Formula, Space group, Theory, Energy of mixing from Si and Ge in the P63/mmc structure [meV/atom]
ordered Si0.875Ge0.125, "Cm, No. 8", PET-OMat-S (machine-learned potential), 8.621